First-principles data

DFT-PBEsol gives AlIn3S4 (aluminum indium sulfide) (C2/m) (Cm atomic arrangement with 0% mixed pairs) an E − E(Pm ordering) of 7.951 meV atom⁻¹.
DFT (LDA) predicts that Sc6S (P-31m) (remark: doubtful: it includes the strain energy of another functional's geometry) has a ΔHf of -0.5 eV/atom.
PET-OMat-S (machine-learned potential) predicts that ScVTa2O8 (scandium vanadium tantalum oxide) (P2) ((001) in-plane biaxial strain of -3%) has an E_strain of 21.82 meV atom⁻¹ and a direction-averaged in-plane stress σip (positive for tension) of -10.29 GPa.
DFT-PBEsol predicts that MnGaAl3 intermetallic (Imma) ((001) in-plane biaxial strain of -0.75%) has an atomic volume of 15 Å3/atom.
PET-OMat-S (machine-learned potential) predicts that TiNbMoCo (Imm2) has a ΔHf of -0.1 eV/atom.
DFT-r2SCAN predicts that Sr2InBi5 intermetallic (Cmmm) (+6.75% shear, axes [100] and [010]) has a shearing stress of 1.553 GPa.
DFT-PBEsol predicts that TiTaCo intermetallic (Fmmm) ((010) in-plane biaxial strain of +3%) has an atomic volume of 15 Å3/atom.
HSE06+D3(BJ) predicts that C6H10O6 (C2) (at a pressure of 6 GPa) (remark: doubtful) has an electron effective mass of 4.95 m_0.
DFT-PBEsol gives La2Y2Ge2O (I4/mmm) an atomic volume of 24 Å3/atom.
DFT-r2SCAN predicts that Sb4Ta2O11 (P-1) (-1.5% biaxial strain in the (001) plane) (remark: doubtful) has an electron effective mass of 1.50 m_0.
DFT-PBEsol predicts that CrCu2ZnN (chromium copper zinc nitride) (P4/mmm) has a ρ of 7.649 g/cm^3, an average distance from each atom to its closest neighbor of 2.062 Å, a lattice parameter a of 3.870 Å, a c-axis lattice parameter of 3.747 Å and an average nearest-neighbor distance at the 2-coordinate Cu site of 1.935 Å.
MS2 gives AgCd2AlSe4 (P1) (P1 order with 58% unlike pairs) (remark: doubtful: it includes the strain energy of another functional's geometry) an E − E(Cm ordering) of -11.25 meV atom⁻¹.
DFT-PBEsol gives CuAg3V4O12 (copper silver vanadium oxide) (Immm) ((001) in-plane biaxial strain of +3%) a calculated VBM–CBM gap of 0.0 eV.
rVV10 predicts that C5H5NSe3 (P-1) (remark: without LO-TO splitting) has a highest optical phonon frequency at Γ of 3060 cm⁻¹.
PBEsol+DMFT gives CrPt5 intermetallic (Pm) (uniaxially strained by -1.2% along [010]) a maximum dynamically screened moment of a d shell in the paramagnetic state of 3.271 μ_B and a maximum short-time (τ = 0) d-shell moment of 3.574 μ_B.
AM05 predicts that Ta2MoOs intermetallic (Fm-3m) ((111) in-plane biaxial strain of +4.5%) has an electronic density of states near the Fermi level (within about 0.2 eV) of 0.253 states/eV per atom and a Fermi velocity averaged over the Fermi surface of 4.509 10⁵ m/s.